First-principles data

Crystal, Functional, Remark, Result
NiAs/ZnS(110) contact, r²SCAN with HSE06 band edges, this method failed a lab check: a barrier's change between two contacts on one III–V crystal; this method failed a lab check: a barrier's change between two nitrides or other such compounds on Si or Ge, Schottky barrier Φn 1.58 eV; Schottky barrier Φp 1.78 eV
AlLaO3/4H-SiC interface, r²SCAN with hybrid band edges, a learned potential made the glass; this method failed a lab check: barrier for electrons, conduction-band offset ΔEc (barrier for electrons) 0.792 eV
Ti5Te4(110) [I4/m]/KCl(100) [Fm-3m], r²SCAN+rVV10 with HSE06 band edges, this method failed a lab check: a barrier's change between two metals on one substrate, Schottky barrier Φn 2.10 eV; Schottky barrier Φp 4.49 eV
TaN(100) [Fm-3m]/Er2O2Se(01-11) [P-3m1], r²SCAN+rVV10 with HSE06 band edges, this method failed a lab check: a barrier's change between two metals on one substrate; 4f levels left out, Schottky barrier Φn 0.828 eV; Schottky barrier Φp 2.15 eV
"ZrSi2(010) [Cmcm]/ZnS(100) [F-43m], fit 2", r²SCAN+rVV10 with HSE06 band edges, this method failed a lab check: a barrier's change between two metals on one substrate, Schottky barrier Φn 1.18 eV; Schottky barrier Φp 2.23 eV
Co2Al9(001) [P2_1/c]/GeO2(100) [P4_2/mnm], r²SCAN+rVV10 with HSE06 band edges, this method failed a lab check: a barrier's change between two metals on one substrate, Schottky barrier Φn -0.0469 eV; Schottky barrier Φp 3.80 eV
"P-6m2 MoP(10-10) on P42/mnm SnO2(110), fit 3", r²SCAN+rVV10 with HSE06 band edges, this method failed a lab check: a barrier's change between two metals on one substrate, Schottky barrier Φn -0.296 eV; Schottky barrier Φp 3.15 eV
1L-WSe2 supported on Y(0001), r²SCAN+rVV10 with HSE06 band edges, "this method failed a lab check: a barrier's change between two contacts, against spectra", Schottky barrier Φn 0.847 eV; Schottky barrier Φp 0.903 eV
Y3Ge5/AlAs(001) contact, r²SCAN with HSE06 band edges, this method failed a lab check: a barrier's change between two contacts on one III–V crystal; this method failed a lab check: a barrier's change between two nitrides or other such compounds on Si or Ge, Schottky barrier Φn 0.637 eV; Schottky barrier Φp 1.36 eV
Fm-3m Ag(111) on R-3m Ba3V2O8(0001), r²SCAN+rVV10 with HSE06 band edges, this method failed a lab check: a barrier's change between two metals on one substrate, Schottky barrier Φn 2.50 eV; Schottky barrier Φp 2.84 eV
monolayer MoSe2 on 1T-TaS2, r²SCAN+rVV10 with HSE06 band edges, "this method failed a lab check: a barrier's change between two contacts, against spectra", Schottky barrier Φn 1.23 eV; Schottky barrier Φp 0.573 eV
monolayer GaSe on Pb(111), r²SCAN+rVV10 with HSE06 band edges, "this method failed a lab check: a barrier's change between two contacts, against spectra", Schottky barrier Φn 0.590 eV; Schottky barrier Φp 2.40 eV
V(110) on Al2O3(100) (β-gallia structure), r²SCAN+rVV10 with HSE06 band edges, -, Schottky barrier Φn 2.01 eV
"CrO2(110) [P4_2/mnm]/TiO2(110) [P4_2/mnm], fit 2", r²SCAN+rVV10 with HSE06 band edges, this method failed a lab check: a barrier's change between two metals on one substrate, Schottky barrier Φn 2.23 eV; Schottky barrier Φp 1.14 eV
monolayer BiOBr on Nb2CS2, r²SCAN+rVV10 with HSE06 band edges, "this method failed a lab check: a barrier's change between two contacts, against spectra", Schottky barrier Φn 0.832 eV; Schottky barrier Φp 2.28 eV
TiGe2 on Si(001), r²SCAN with HSE06 band edges, -, Schottky barrier Φn 0.281 eV; Schottky barrier Φp 0.838 eV